Computed values

As on Ge's site next to In on Ge's site in diamond-cubic Ge (Fd-3m) (at the measured lattice, charge 0, atom: Ge with 3 Ge at 2.42 to 2.43 Å and 1 In at 2.55 Å, 2.6 Å from the defect) was studied in DFT-r2SCAN, where its Bader charge of Ge (ground state) equals -0.13 e and its change in the Bader charge of Ge (from the perfect crystal) equals -0.13 e.